Simulation summary

* Mg2Au3Cu [Cmmm]: MS-B86bl (remark: doubtful: it includes the strain energy of another functional's geometry) ΔEf -0.47 eV per atom
* V2FePt5 [No. 65]: SCAN+rVV10 (remark: doubtful: it includes the strain energy of another functional's geometry) ΔEf -0.67 eV per atom
* Zr2VAuN [P4/mmm]: r2SCAN ΔEf -0.99 eV per atom
* Hf3TiN4Se2 [Cm]: r2SCAN ΔEf -1.77 eV per atom
* Ta2VMo3 [No. 166]: HSE06 (remark: doubtful: it includes the strain energy of another functional's geometry) ΔEf -0.10 eV per atom
* Zr2PtPdGa2 [No. 187]: r2SCAN ΔEf -0.88 eV per atom
* Ba2IrO6 [No. 225]: SevenNet-l3i5 (machine-learned potential) ΔEf -1.49 eV per atom
* Ca4MgTe3S2 [Imm2]: mBEEF ΔEf -1.80 eV per atom
* Ba2SrMnSO5 [No. 107]: r2SCAN (remark: doubtful: it includes the strain energy of another functional's geometry) ΔEf -2.24 eV per atom
* Mg2InBi [No. 59]: r2SCAN ΔEf -0.06 eV per atom
* BaSrMn2F12 [No. 166]: SOGGA11 (remark: doubtful: it includes the strain energy of another functional's geometry) ΔEf -2.69 eV per atom
* LaRhNiP2 [P4/nmm]: TM (remark: doubtful: it includes the strain energy of another functional's geometry) ΔEf -1.13 eV per atom
* Pb3Se2Te [P-3m1]: vdW-DF2 (remark: doubtful: it includes the strain energy of another functional's geometry) ΔEf -0.52 eV per atom
* Ru3PtNi2 [No. 51]: SOGGA (remark: doubtful: it includes the strain energy of another functional's geometry) ΔEf 0.16 eV per atom
* Cu4ZnAl [C2/m]: MACE-MPA-0 (machine-learned potential) ΔEf -0.14 eV per atom
* Mg3Pd5AuZn3 [No. 44]: r2SCAN ΔEf -0.63 eV per atom
* Cu5Zn6 [No. 71]: r2SCAN ΔEf -0.08 eV per atom
* Zr4OsRu3Fe4Sn4 [No. 215]: r2SCAN ΔEf -0.28 eV per atom
* Fe4Si3Ge5 [No. 5]: WC (remark: doubtful: it includes the strain energy of another functional's geometry) ΔEf -0.13 eV per atom
* YScN2 [No. 12]: PET-MAD-S 1.6 (machine-learned potential) ΔEf -2.05 eV per atom
* Y4Ag4SeS3Te4 [Cm]: MACE-MPA-0 (machine-learned potential) ΔEf -1.16 eV per atom
* Ti6NO2 [No. 162]: HSE06 (remark: doubtful: it includes the strain energy of another functional's geometry) ΔEf -1.72 eV per atom
* LaPdNiGe2 [No. 129]: SevenNet-l3i5 (machine-learned potential) ΔEf -0.82 eV per atom
* Hg6Zn5CdSe4Te8 [Fmm2]: r2SCAN ΔEf -0.41 eV per atom
* Au5Zn2 [C2/c]: vdW-DF2 (remark: doubtful: it includes the strain energy of another functional's geometry) ΔEf 0.01 eV per atom
* TaWS3Se [No. 6]: vdW-DF2 ΔEf -0.90 eV per atom
* Bi2Ge2O7 [No. 12]: MACE-MPA-0 (machine-learned potential) ΔEf -1.66 eV per atom
* MgCdHg3S5 [No. 160]: PET-OMAD-S (machine-learned potential) ΔEf -0.52 eV per atom
* KAgLa2Cd2F12 [No. 174]: vdW-DF2 (remark: doubtful: it includes the strain energy of another functional's geometry) ΔEf -3.37 eV per atom
* PtPd8Sn2 [No. 71]: MACE-MPA-0 (machine-learned potential) ΔEf -0.33 eV per atom
* Y5RuCu4 [No. 123]: r2SCAN+SOC (remark: doubtful: it includes the strain energy of another functional's geometry) ΔEf -0.28 eV per atom
* B3PN2 [No. 63]: vdW-DF (remark: doubtful: it includes the strain energy of another functional's geometry) ΔEf -0.73 eV per atom